Computed values

When NbMo3SSe7 (P3m1) is calculated with r2SCAN+rVV10, the density of electronic states g(E) within roughly 0.4 eV on either side of the Fermi level is 0.207 states/eV per atom.

We ran SCAN on Al₃Co₂Ni (No. 123) and found that its density of electronic states g(E) within roughly 0.4 eV on either side of the Fermi level is 0.514 states/eV per atom.

When CoSc₅(110) (No. 12) (slab thickness = 12.4 Å) is calculated with HSEsol, the work function is 2.9 eV.

When Ca₃Ga₃Ge₂Pd (No. 189) is calculated with DFT (r2SCAN), the volume per atom is 20 Å^3/atom.

When AlRu₆Ti₅ (No. 71) is calculated with DFT (r2SCAN), the volume per atom is 14 Å^3/atom.

When Al₁₂Cr(001) (No. 204) (slab thickness = 11.2 Å) is calculated with WC, the density of electronic states g(E) within roughly 0.2 eV on either side of the Fermi level is 0.473 states/eV per atom.

We ran WC on CuNiTa(11-20) (No. 187) (slab thickness = 10.3 Å) and found that its density of electronic states g(E) within roughly 0.2 eV on either side of the Fermi level is 0.908 states/eV per atom.

When CaLa₄MgSSe₅ (No. 6) is calculated with DFT-PBEsol, the computed E_g is 0.0 eV.

When Cd₄Te₅Zn (No. 82) is calculated with Stillinger-Weber (force field), the C44 is 23.66 GPa, the ν_VRH is 0.303, the polycrystalline P-wave velocity is 3.503 km/s, the polycrystalline transverse sound velocity is 1.861 km/s and the θ_D from the mean sound velocity is 193.4 K.

When CaGe₃V(10-10) (No. 194) (slab thickness = 5.3 Å) is calculated with HISS (remark: doubtful: it includes the strain energy of another functional's geometry), the surface energy is 1.0 J m⁻².

When Lu substituting for Pt in L10 CoPt (P4/mmm) (1 in 16) is calculated with mBEEF (remark: doubtful: it includes the strain energy of another functional's geometry), the substitution energy E_sub is -1.1 eV.

We ran GAM on a neutral Sn vacancy (site 1 of 3) in Si₃Sn (No. 6) (supercell size: 24 atoms) and found that its density of electronic states g(E) within roughly 0.4 eV on either side of the Fermi level is 0.163 states/eV per atom.